First-principles data

Compound  Space group  Functional  Result
monoclinic HgPbBr$_{4}$  C2/m  rev-vdW-DF2  formation energy -0.64 eV/atom
hexagonal Zn$_{2}$Ca$_{2}$I  P6$_{3}$/mmc  r2SCAN+rVV10  current spin polarisation (positive for majority spin) 0.0 %; RMS Fermi velocity v$_{F}$,rms 5.49 10⁵ m/s; smallest principal plasma frequency 0.71 eV; resistivity–MFP product 23.6 10⁻¹⁶ Ω m²; product of bulk resistivity and mean free path along the most favourable axis 16.2 10⁻¹⁶ Ω m²; product of bulk resistivity and mean free path along the least favourable axis 262.3 10⁻¹⁶ Ω m²
rhombohedral Sn$_{3}$Te$_{2}$Br$_{2}$  R-3m  DD-r2SCANH with spin-orbit coupling  DD-r2SCANH minimum direct gap minus fundamental gap 0.00 eV
Sc4H7  P-43m  PBEsol  electrical resistivity at 300 K 18.7 uOhm cm
monoclinic Sn$_{2}$NaBr$_{5}$  C2/c  r2SCAN+rVV10  cell volume per atom 30.0 Å³ per atom
trigonal Pa$_{2}$CN$_{2}$  P-3m1  r2SCAN  modulus of rigidity (G) 94 GPa; modulus of elasticity 246 GPa
monoclinic Nb$_{2}$Ti$_{4}$O$_{13}$  C2/c  r2SCAN with independent particles and HSE06's gap, at long wavelengths  independent-particle birefringence Δn in the long-wavelength limit 0.102; long-wavelength refractive index (IPA) 2.38
monoclinic RhTcSi$_{2}$  P2$_{1}$  PBE  formation energy -0.64 eV/atom
rhombohedral K$_{3}$Sb$_{7}$  R3m  r2SCAN+rVV10  crystal density 4.28 g/cm^3; formation energy ΔE$_{cp}$ relative to the most competing phases 53 meV/atom; cohesive energy (E$_{coh}$) 2.53 eV/atom
K2O  P42/mnm  HSE06  computed minimum vertical gap between the valence and conduction bands 1.87 eV
monoclinic NaS$_{2}$O$_{3}$  C2  r2SCAN+rVV10  net magnetic moment μ 0.00 μ_B/atom
PtTe  R-3m  r2SCAN  RMS Fermi velocity v$_{F}$,rms 6.53 10⁵ m/s; r2SCAN mean in-plane plasma frequency ω$_{p}$,∥ 5.43 eV